Simulation summary

Formula	System	Theory	Remark	Result
amorphous Si3N4 with surface densities of 4.3 NH2 and 4.3 NH per nm²	reaction Mo(CO)6 → Mo(CO)5* + CO at a full inhibitor layer of acetylacetone (enol) (bound by Hacac + NH2* → C5H7O2* + NH3; 3.4 per nm²), 1.16 nm² supercell	ωB97M-V//r2SCAN+rVV10	not checked against measurements; from a constrained structure, not a true saddle; its edge-sharing tetrahedra may be unusually reactive; one patch of a glass that a learned potential made; the slab has a lower form	apparent barrier (transition state vs. separated reactants) 5.49 eV; activation energy from the adsorbed state 6.03 eV; TS energy on the inhibited surface relative to that on the uninhibited surface, each at its best site 4.92 eV
bare W(110) slab	reaction Mo(PhEt)2 → C16H19Mo* + H* (by C-H scission; Mo(PhEt)2 = bis(ethylbenzene)molybdenum) at a full inhibitor layer of ethanol (bound by EtOH → C2H5O* + ½ H2; 6.7 per nm²), 1.48 nm² supercell	rev-vdW-DF2//r2SCAN+rVV10	not checked against measurements; an unconfirmed saddle	apparent barrier (transition state vs. separated reactants) 2.01 eV; activation energy from the adsorbed state 2.64 eV; TS energy on the inhibited surface relative to that on the uninhibited surface, each at its best site 5.26 eV
a-SiO2 (4.1 OH/nm²)	reaction [C2H3O2]* + Hf(NO3)4 → NO3* + [C2H3O2]Hf(NO3)3 at a full inhibitor layer of acetic acid (bound by AcOH + OH* → C2H3O2* + H2O; 3.4 per nm²), 1.45 nm² supercell	rev-vdW-DF2//r2SCAN+rVV10	not checked against measurements; an unconfirmed saddle; one patch of a glass that a learned potential made; the slab has a lower form	apparent barrier (transition state vs. separated reactants) 0.61 eV; activation energy from the adsorbed state 1.87 eV
bare Ru(0001) slab	reaction Ru(EtCp)(NC4H4) → C11H12NRu* + H* (by C-H scission; Ru(EtCp)(NC4H4) = (ethylcyclopentadienyl)(pyrrolyl)ruthenium), 1.01 nm² supercell	optB88-vdW//r2SCAN+rVV10	r2SCAN+rVV10 missed its lab check on barriers; crowded by its periodic images	apparent barrier (transition state vs. separated reactants) -2.93 eV
bare a-HfO2	reaction HfCl4 → HfCl3* + Cl*, 1.19 nm² supercell	ωB97M-V//r2SCAN+rVV10	r2SCAN+rVV10 missed its lab check on barriers; an unconfirmed saddle; one patch of a glass that a learned potential made; other bonds change too	apparent barrier (transition state vs. separated reactants) -3.92 eV